## aluminium antimonide(010) slab (Cm, No. 8), 6.4 Å film
DFT (PBEsol) results
remark: doubtful
electronic density of states near the Fermi level (within about 0.2 eV): 0.262 states/eV per atom

## Ir<sub>5</sub>RhAl<sub>6</sub> (Cmmm, No. 65)
DFT (PBEsol) results
softest optical mode frequency at q = 0 (negative if unstable): 110.7 cm⁻¹

## TaPt<sub>12</sub>In<sub>3</sub> (P4/mmm, No. 123), In-site Zn (site 1 of 2), 1 in 6
hybrid DFT (HSE06) results
ΔE<sub>sub</sub>: 0.43 eV

## ZrInSn (Cmcm), (001) surface, 10.4 Å film
hybrid DFT (HSE06) results
workfunction: 4.09 eV

## RuLaBa₂O₆ (R3̄), Ta_Ba, on 1 of 6 sublattice sites
mTASK results
remark: doubtful
calculated largest spacing between adjacent energy levels near the Fermi level: 0.485 eV

## Sb<sub>6</sub>SeS<sub>5</sub> (P1, No. 1)
r²SCAN+D3(BJ) results
remark: doubtful
electronic density of states near the Fermi level (within about 0.4 eV): 0.120 states/eV per atom

## Mn<sub>3</sub>Co<sub>2</sub>(001) slab (C2/c, No. 15), 5.8 Å film
PBEsol+SOC results
remark: doubtful
electronic density of states near the Fermi level (within about 0.2 eV): 1.354 states/eV per atom
highest spin moment of any atom: 3.237 μB
largest orbital moment magnitude on any atom: 0.053 μB

## LaIrAl<sub>2</sub>(001) slab (Cmcm, No. 63), 3.7 Å film
vdW-DF-C09 results
remark: doubtful: it includes the strain energy of another functional's geometry
surface energy σ: 1.74 J/m²

## coesite (silicon(IV) oxide) (C2/c, No. 15), Si-site Bi (site 2 of 2), 1 in 8
vdW-DF2 results
calculated largest spacing between adjacent energy levels near the Fermi level: 4.112 eV
calculated energy gap between occupied and unoccupied states: 0.289 eV
experiment: undoped SiO2 (phase not stated): band gap = 9.0 eV (300 K)

## RbScO<sub>2</sub> (I-42d, No. 122)
r²SCAN+D3(BJ) results
enthalpy of formation: -2.96 eV atom⁻¹

## Au8Ag (I4/mmm)
r²SCAN+SOC results
remark: doubtful: it includes the strain energy of another functional's geometry
enthalpy of formation: -0.02 eV atom⁻¹

## wurtzite cadmium(II) selenide(10-10) slab, 11.2 Å film
DFT (r2SCAN) results
surface energy σ: 0.32 J/m²

## KScSe<sub>2</sub>(11-20) slab (R3m, No. 160), 17.7 Å film
mBEEF results
remark: doubtful: it includes the strain energy of another functional's geometry
surface energy σ: 0.49 J/m²

## GaAl<sub>3</sub>As<sub>3</sub>Sb(11-20) slab (P3m1, No. 156), 6.1 Å film
HISS results
remark: doubtful: it includes the strain energy of another functional's geometry
surface energy σ: 0.72 J/m²

## Ni2Al3 (I4/mmm)
OFR2 results
volume per atom: 12.4 Å³ per atom

## AuGa (Pnma, No. 62), Ga-site Zn, 1 in 16
GAM results
electronic density of states near the Fermi level (within about 0.4 eV): 0.264 states/eV per atom